YFeIrO6 [#163] was studied in r²SCAN+U, where its magnitude of e²qQ/h at the Ir site equals 37.7 MHz and its highest ν_NQR(Ir) equals 18.9 MHz. Within GW (G₀W₀@r²SCAN), pyrochlore Sm2Ti2O7 (remark: 4f levels left out) is found to have a calculated bandgap energy of 4.5 eV. In the lab, it shows a band gap of 3.5 eV. NaCu3F8 [#12] was studied in r2SCAN, where its number of 3d electrons per copper atom in filled states equals 9.0, its occupied Cu 3d band center relative to the valence band maximum equals -3.13 eV, its number of 2p electrons per fluorine atom in filled states equals 5.7 and its occupied F 2p band center relative to the valence band maximum equals -4.27 eV. SrYAgTe2Se [#63] was studied in HSE06 + SOC, where its intrinsic carrier conc. (T = 600 K) equals 5.7e+13 per cm³. Within r²SCAN+rVV10 with HSE06 band edges, the cubic LaSn3(110)/tetragonal Pb2ZrTiO6(100) [perovskite (110)] interface (remark: this method failed a lab check: a barrier's change between two metals on one substrate) is found to have an electron Schottky barrier of 0.38 eV and a hole Schottky barrier of 2.73 eV. Within r²SCAN + SOC, Ag3Cd2RuO6 [C2/m] is found to have a MAE per unit volume of 0.028 MJ/m³ and a magnetocrystalline anisotropy (MCA) of 0.031 meV per magnetic atom. Within r²SCAN + SOC, Mo2CrFe3 [#166] is found to have a MAE per unit volume of -1.34 MJ/m³ and a magnetocrystalline anisotropy (MCA) of -0.16 meV per magnetic atom. Within HSE06 + SOC, conduction-band electrons in ordered BaSe0.75S0.25 [#166] is found to have a thermopower at 300 K for a doping level of 1e+21 cm⁻³ of -26 uV/K. Within r2SCAN, NiSbF [#31] is found to have a θ_CW of -181 K. Conduction-band electrons in 57R-SiC was studied in r²SCAN + SOC, where its thermopower at 300 K for a doping level of 1e+18 cm⁻³ equals -450 uV/K, its thermopower at 300 K for a doping level of 1e+19 cm⁻³ equals -252 uV/K, its thermopower at 300 K for a doping level of 1e+20 cm⁻³ equals -77 uV/K and its thermopower at 300 K for a doping level of 1e+21 cm⁻³ equals -41 uV/K. Within r²SCAN + SOC, CuTcCl6 [#12] is found to have a magnetocrystalline anisotropy (MCA) of 0.25 meV per magnetic atom. Within r²SCAN + SOC, K2LiVAs2 [#72] is found to have an orbital contribution to the As magnetic moment with spins oriented along the c axis of 0.004 Bohr magnetons and an orbital moment of As for a-axis magnetisation of 0.004 Bohr magnetons.